r²SCAN-D4//ωB97X-D3(BJ) gives the gas-phase ion-pair formation e⁻ + SiH2(tBu) → SiH2⁻ + tBu⁺ + e⁻ (remark: not checked against measurements) a 0 K thermochemical limit for the reaction of 7.82 eV.
r2SCAN meta-GGA predicts that a substitutional Cl atom (Cl(Si)) in diamond cubic elemental silicon (global-minimum configuration found for each charge state) has a lowest eigenvalue of the elastic dipole tensor in charge state 0 (positive for lattice expansion) of 5.5 eV, a P_2 (q = 0), elastic dipole tensor eigenvalue with P_1 ≤ P_2 ≤ P_3 (positive for expansion) of 5.9 eV and a largest principal value of the elastic dipole tensor in charge state 0 (positive for lattice expansion) of 10.0 eV.
transition-state theory on r²SCAN+rVV10 gives the reaction Ru(dmbd)(CO)3 → Ru(dmbd)(CO)2* + CO* (Ru(dmbd)(CO)3 = tricarbonyl(2,3-dimethylbutadiene)ruthenium) at a full inhibitor layer of trimethoxy(propyl)silane (bound by Si(nPr)(OMe)3 → SiC6H15O3* + ½ H2; 1.9 per nm²), less one molecule per cell, on bare ruthenium(0001) (1.57 nm² supercell, gas pressure 10 Pa) (remark: not checked against measurements; from a constrained structure, not a true saddle; with estimated vibrations) a log10 of the site-normalised net rate (s⁻¹) at 150 °C, parallel reactions not considered of 4.2, a log10 of the site-normalised net rate (s⁻¹) at 250 °C, parallel reactions not considered of 4.1 and a log10 of the site-normalised net rate (s⁻¹) at 350 °C, parallel reactions not considered of 4.1.
r2SCAN meta-GGA gives Ta₂AlC MAX phase (P6₃/mmc) (remark: not checked against measurements) a Sharvin conductance per unit area through the (0001) plane of 0.240 ×10¹⁵ S/m², a Sharvin conductance per unit area through the (101̄0) plane of 0.639 ×10¹⁵ S/m², a Sharvin conductance per unit area through the (112̄0) plane of 0.656 ×10¹⁵ S/m², a Sharvin conductance per unit area through the (101̄1) plane of 0.631 ×10¹⁵ S/m² and an orientation-averaged ballistic conductance per unit area of 0.543 ×10¹⁵ S/m².
r²SCAN on r²SCAN+rVV10 geometries gives a surface Co atom (bonded to 9 Co, and to S of the adsorbate; 0.1 Å above the adsorbate-free surface's top heavy atom) beside reacted H2S (split into S (on Co) and 2 × H (on Co)) on clean (0001) surface of cobalt (adsorption density 1.19 nm⁻²) (remark: other products may be lower) a Co Bader charge (ground state) of 0.09 e, a QTAIM charge of Co in the presence of the core hole, including the hole's charge of -0.04 e, an on-site spin magnetic moment μ_s of Co (ground state, no core hole) of 1.71 Bohr magnetons and a local spin magnetic moment on Co in the core-hole state of 0.40 Bohr magnetons.
r²SCAN on r²SCAN+rVV10 geometries gives a free-standing (101) film of 8 cation layers cut from non-polar orthorhombic (Pbcn) Hf0.5Zr0.5O2 (indexed on a 4.9 × 5.7 × 5.2 Å cell, Hf and Zr in alternate planes, bare) (remark: not checked against measurements) an E_rel of the parent crystal (reference: bulk monoclinic P21/c) of 107.4 meV per cation.
B2GP-PLYP-D3(BJ)//ωB97X-D3(BJ) predicts that the gas-phase dissociative ionization e⁻ + Hf(CH2tBu)Cl3 → Hf(CH2tBu)Cl2 + Cl⁺ + 2 e⁻ (remark: not checked against measurements) has a 0 K thermochemical limit for the reaction of 18.33 eV.
r²SCAN+rVV10 predicts that tetragonal (P42/nmc) Hf₀.₅Zr₀.₅O₂:Er with Er at a cation-site fraction of 12.5% and compensating V_O at an O-site fraction of 3.12% (σ = 0, single SQS configuration, Hf₁₄Zr₁₄Er₄O₆₂) has a unit-cell volume per cation site of 33.54 Å3.
rev-vdW-DF2//r²SCAN+rVV10 predicts that the removal of one surface atom as InBr(g) on initially clean InP(110) with 2.0 adsorbed HBr molecules per nm² (1.47 nm² surface cell) (remark: not checked against measurements; an upper bound) has a ΔE_rem (minimum over sites found, any ligands supplied by the surface) of 2.35 eV.
harmonic transition-state theory on optB88-vdW//rev-vdW-DF2 gives cleavage of chlorine from surface-bound WOCl₃, with WOCl₂ and Cl both staying adsorbed, on tetragonal WSi₂(112) terminated by silicon (remark: the same calculation in rev-vdW-DF2 missed its lab check on barriers; the surface itself rearranges) a lg(k_fwd/s⁻¹) at 200 °C of 11.9, a lg(k_fwd/s⁻¹) at 300 °C of 12.0 and a lg(k_fwd/s⁻¹) at 400 °C of 12.2.
r²SCAN+rVV10 predicts that Be-alloyed rock-salt MgO containing 4 Be in place of Mg per 16 formula units (-1% biaxially strained (111) film, modeled by one quasi-random P1 supercell) (remark: not checked against measurements; for one orientation of the dopants) has an O-projected weight of the valence band edge of 0.97, an O-projected weight of the conduction band edge of 0.50, a Mg-projected weight of the conduction band edge of 0.32 and a Be-projected weight of the conduction band edge of 0.18.
harmonic transition-state theory on rev-vdW-DF2 predicts that splitting of SiFN(CH₃)₂* into N(CH₃)₂* + SiF* on the mixed cobalt/silicon-terminated CoSi(100) surface (remark: this method missed its lab check on barriers) has a lg(k_fwd/s⁻¹) at 200 °C of 2.6, a lg(k_fwd/s⁻¹) at 300 °C of 4.5, a lg(k_fwd/s⁻¹) at 400 °C of 5.8 and a log10 of the reverse rate coefficient in s⁻¹ per surface site at 300 °C, for unit coverages of the reacting species of 6.9.